Simulation summary

Crystal  Space group  System  Method  Remark  Result
Ag2ScSi2  I4/mmm  on the lattice of EuAg2Si2  HSE  -  N(E) within ~0.2 eV of EF 0.236 states/eV per atom
GeSi5C5Sn  P3m1  at 20 GPa  BLYP  -  atomic volume 11.9 A^3/atom
WTiN2  Pmm2  -  r²SCAN  without LO-TO splitting  maximum zone-center phonon frequency (no LO-TO splitting) 635 1/cm
Ga5N4Sb  Imm2  on the lattice of Ga5N4As  r²SCAN  -  calculated band gap 0.00 eV
SnSi3  Pmmn  -1.5% biaxial strain in the (010) plane  r²SCAN  -  atomic volume 22.9 A^3/atom
HfNbSi  Ima2  on the lattice of HfWSi  r²SCAN  -  average distance from each atom to its closest neighbor 2.609 Å; average distance from the Nb site to its 4 nearest neighbors 2.640 Å
NbTa2K3O9  P-3m1  -  MACE-MPA-0 (machine-learned potential)  -  atomic volume 13.2 A^3/atom
Al3PtTa2  R-3m  on the lattice of Ta2CoAl3  GGA-PBEsol  -  N(E) within ~0.2 eV of EF 0.408 states/eV per atom; unscreened plasma energy averaged over polarisation directions 4.014 eV; Drude plasma frequency for light polarized in the basal plane 3.792 eV; c-axis Drude plasma frequency 4.423 eV; ρ × λ (directional average) 15.32 10⁻¹⁶ Ω m²; in-plane ρλ product 16.77 10⁻¹⁶ Ω m²
Ga2InP3  C2/m  -  HISS  -  calculated band gap 1.48 eV
Al2AgRu2Ti  Cmmm  -  r²SCAN  -  enthalpy of formation -0.52 eV/atom
Pb2BaO3  Immm  -  AM05  without LO-TO splitting  maximum zone-center phonon frequency (no LO-TO splitting) 313 1/cm
Sn2Ta2S7Se  P3m1  +1.5% uniaxial strain along [11-20], other dimensions held  r2SCAN+SOC  -  calculated band gap 0.00 eV
Hg2CdMgSe4  I-42m  -  HSE  -  enthalpy of formation -0.70 eV/atom
InAl3P2As2  R3m  +2% biaxial strain in the (0001) plane  HSE  -  calculated band gap 2.08 eV
B3N2P  I-4m2  -  GGA-PBEsol  -  c33 567.3 GPa; c44 292.5 GPa; Voigt-Reuss-Hill Poisson ratio ν_VRH 0.147; Vickers hardness HV from an empirical formula 38.15 GPa; longitudinal sound velocity vl (polycrystalline) 13.54 km s⁻¹; transverse wave speed cT in a polycrystalline solid 8.711 km s⁻¹
V3WS6Te2  P3m1  -  GGA-PBEsol  -  net magnetization 0.20 Bohr magnetons per atom